| Formula | Space group | Method | Formation energy from the elements [eV/atom] |
|---|---|---|---|
| K$_2$TeBr$_4$I$_2$ | C2/m | DFT-PBEsol | -1.1 |